First-principles data

Formula; Symmetry; System; Functional; Remark; Formation energy E_f [eV]
CaLaPd5As2; P4/mmm; neutral Pd vacancy (12-fold site), 36-atom cell, from the pure elements; GGA-PBEsol; -; 0.67
SrZr2Pt2; I4/mmm; neutral Sr vacancy, 25-atom cell, from the pure elements; OFR2; doubtful: it includes the strain energy of another functional's geometry; 2.59
NbWTe₄; P-3m1; neutral V_W, 48-atom supercell, referenced to the pure elements; rVV10; -; 1.90
In₅AlP₆; Pmm2; neutral Al_In (site 3 of 3), 24-atom supercell, referenced to the pure elements; SCAN+rVV10; doubtful: it includes the strain energy of another functional's geometry; -0.67